Task: estimate the r2SCAN+rVV10 result for a Cl atom (bonded to 4 Cu of the surface) of reacted MoO2Cl2 (split into ClMoO2 (on Cu) and Cl (on Cu)) on bare Cu(100) slab (coverage = 0.99/nm2) (remark: other products may be lower).
Answer: shortest bond length Cl-Cu (to the surface) 2.41 Å, longest bond length Cl-Cu (to the surface) 2.45 Å and height above the adsorbate-free surface's top heavy atom 1.7 Å